* pristine Ag(111), surface Ag atom (bonded to 12 Ag; 2.3 Å below the surface's top heavy atom; one of 16 alike): PBEsol ΔSCF on r2SCAN+rVV10 geometries core-level Ag 3d5/2 binding energy (from the Fermi level, calibrated to one measured line) 368.36 eV, core-level Ag 3d5/2 binding-energy shift (relative to the substrate's own line) 0.05 eV